First-principles data

Within r2SCAN+D3(BJ), HfAlYN2 (C2/m) is found to have an average distance from Al to its 3 nearest neighbors of 2.074 Å and an average distance from Y to its 3 nearest neighbors of 2.454 Å.
Sc2Ag2AlGa (Amm2) was studied in r²SCAN, where its average distance from Al to its 3 nearest neighbors equals 2.591 Å.